DFT results

We ran PET-MAD-S 1.6+D3(BJ) (machine-learned potential) on Ca2MgCdF8 (Pmm2) (remark: doubtful: the cell and its end members may not have kept one structure) and found that its ΔH_mix relative to CaCdF₄ (Pmmn) and CaMgF₄ (Pmmn) is 5.655 meV atom⁻¹.